First-principles data

Q: What does r2SCAN give for tetragonal K2SrTa2O7 (space group I4/mmm)?
A: The total magnetic moment per atom is 0.00 Bohr magnetons per atom.

Task: estimate the PBEsol result for NaSi3BO8 (space group P-1).
Answer: total magnetic moment per atom 0.00 Bohr magnetons per atom

Task: estimate the PBEsol result for orthorhombic potassium molybdate (space group Fddd).
Answer: total magnetic moment per atom 0.00 Bohr magnetons per atom

Q: What does r2SCAN give for orthorhombic BaBiO2Cl (space group Cmcm)?
A: The total magnetic moment per atom is 0.00 Bohr magnetons per atom.